First-principles data

Compound	Space group	Case	Method	Remark	Result
L12 Rh3Nb	-	(311) surface plane, 7.0 Å thick	PBEsol	-	density of states within about 0.2 eV of the Fermi energy 1.072 states/eV per atom
Mo5NbTa2	No. 139	(100) surface plane, 11.2 Å thick	PBEsol	-	density of states within about 0.2 eV of the Fermi energy 0.744 states/eV per atom
MgRh3In2	P-3m1	(10-10) surface, 7.7 Å film	r²SCAN+D3(BJ)-ATM	doubtful: the k-mesh, or the interpolation on it, may be too coarse	work function 4.4 eV
CuBa2P2O8	No. 12	(001) surface plane, 13.2 Å thick	HISS	not the ground state	electron affinity 2.6 eV